{"formula": "Sr₂Ir₂GaSi", "sg": "P4mm, tetragonal", "case": "neutral Ar interstitial, 24-atom cell", "xc": "r²SCAN+SOC", "near-Fermi-level density of states (DOS, window half-width ≈ 0.4 eV) [states/eV per atom]": 0.439}
{"formula": "LaMoO₄(0 1 0) surface", "sg": "C2/c, monoclinic", "case": "5.7 Å film", "xc": "HSE", "electron affinity (EA) [eV]": 2.48}
{"formula": "AgCu₃Al₁₂", "sg": "Fmmm, orthorhombic", "case": "Fe incorporated on the Cu sublattice (next to 4 Ag and 8 Al), 1 in 6", "xc": "r²SCAN+rVV10", "near-Fermi-level density of states (DOS, window half-width ≈ 0.4 eV) [states/eV per atom]": 0.315}
{"formula": "MgPt7", "sg": "Fm-3m", "case": "Pd substituting for Pt (next to 12 Pt), 1 in 28", "xc": "r²SCAN+SOC", "near-Fermi-level density of states (DOS, window half-width ≈ 0.4 eV) [states/eV per atom]": 0.947}
{"formula": "ZrTiAs2", "sg": "P63mc", "xc": "GGA-PBEsol", "near-Fermi-level density of states (DOS, window half-width ≈ 0.2 eV) [states/eV per atom]": 0.370, "arithmetic mean of the Voigt and Reuss shear moduli [GPa]": 73.82, "Young's modulus (Voigt–Reuss–Hill average) [GPa]": 186.1, "single-crystal elastic constant C11 [GPa]": 190.6, "single-crystal elastic constant C12 [GPa]": 87.36, "single-crystal elastic constant C13 [GPa]": 99.39}
{"formula": "ordered Sn₀.₁Ge₀.₃Si₀.₆", "sg": "Cm, monoclinic", "case": "neutral Si monovacancy (site 6 of 6), 30-atom cell", "xc": "TASK", "remark": "doubtful: the moment doesn't fit the electron count, so bands are partly filled on this k-mesh", "calculated gap between the highest occupied and lowest unoccupied levels [eV]": 0.000}
{"formula": "LaSc₂Zn", "sg": "P4/mmm, tetragonal", "case": "neutral La monovacancy, 32-atom cell", "xc": "r²SCAN+D3(BJ)", "near-Fermi-level density of states (DOS, window half-width ≈ 0.4 eV) [states/eV per atom]": 1.160}
{"formula": "RbAu₂AsS₄(1 0 0) surface", "sg": "I222, orthorhombic", "case": "9.3 Å film", "xc": "HISS", "electron affinity (EA) [eV]": 3.85}